Computed values

We ran r2SCAN on the Tc5Si3 (010) surface (Pbam) and found that its work function is 4.38 eV.
When the SbBr4 (110) surface (P-43m) is calculated with r²SCAN+rVV10, the work function is 6.06 eV.
We ran r²SCAN+rVV10 on the GaIn (101) surface (P4/mmm) and found that its work function is 4.07 eV.
We ran r2SCAN on the Pd3NaGe2 (21-31) surface (P6/mmm) and found that its work function is 4.36 eV.
When the InCoMg (112) surface (P42/mmc) is calculated with r2SCAN, the work function is 3.88 eV.
We ran r2SCAN on the (101) surface of Pd3PtAl4 (I4/mmm) and found that its work function is 4.54 eV.
We ran r2SCAN on the Nb4Ti2Hf (01-15) surface (R-3m) and found that its work function is 3.50 eV.
We ran r2SCAN on the NbSrO3 (100) surface (Pnma) and found that its work function is 2.76 eV.
We ran r2SCAN on the (30-31) surface of BaMg3Zn2 (P6/mmm) and found that its work function is 3.08 eV.
When the Ga3Co2Li (01-12) surface (P-3m1) is calculated with r2SCAN, the work function is 4.18 eV.
When the Zr2O (101) surface (Pnnm) is calculated with r2SCAN, the work function is 3.28 eV.
When the Sc3B4S (01-18) surface (R-3m) is calculated with r2SCAN, the work function is 3.71 eV.